Computed values

With GFN1-xTB (tight binding), we obtain for willemite-II silicon nitride (uniaxial [111] strain of +1.5%) an effective mass of electrons of 0.78 m0. In the lab, Si3N4 (amorphous) shows an electron mass of 0.5 m_e (film, approximate value).